DFT results

C at the Σ11 (332)[1-10] symmetric tilt grain boundary in bcc Mo, one solute atom per 0.93 nm²
functional: r2SCAN
remark: this method missed its lab check
impurity segregation energy at the preferred site with respect to an interstitial position in bulk Mo (negative = exothermic): -2.14 eV